r2SCAN meta-GGA predicts that BeMgO4Zn2 (#121) has an electron band mass of 0.32 mₑ.
PET-OMat-S (machine-learned potential) predicts that HfMoN6Zr4 (#12) has a bulk modulus K of 152 GPa.
PET-OMAD-S (machine-learned potential) predicts that B1 InP (+0.8% strain applied along the [110] axis) has a strain energy per atom of 0.322 meV/atom and a σ (uniaxial, tension positive) of 0.633 GPa.
r2SCAN meta-GGA predicts that KGaBr6 (P1) (-3% uniaxial strain along [001], other dimensions held) (remark: doubtful: the k-points may have missed a band edge, or a crossing of bands) has an electron band mass of 1.98 mₑ.
HSE06 hybrid DFT gives RbPrSe2 (R-3m) (+2.4% biaxial strain in the (10-10) plane, other dimensions held) a largest on-site spin moment of 1.914 μB.
GGA-PBEsol gives Ba2CaSSe3Sr (#12) (ordered C2/m structure with 42% unlike-atom pairs) a volume of 30.4 Å^3/atom.
PBEsol+DMFT gives Hf5N3Ti2 (#166) a largest paramagnetic-state d-shell local moment at long times of 0.191 μB, a max. instantaneous d moment of 1.601 μB and a quasiparticle mass renormalisation of 1.142.
r2SCAN meta-GGA predicts that AlCuRu (#74) (+0.5% strain applied along the [001] axis) has a calculated band-gap energy of 0.00 eV.